crystal & system & functional & mean distance to the nearest neighbour [Å] & height between the outermost atoms [Å] & distance from a replaced site to the nearest atom of the rest of the film [Å] \\
\hline
Zr2O & (010) film, roughly 8 Å in thickness, outermost Zr sites occupied by Hf & PBEsol & 2.213 & 7.082 & 2.148 \\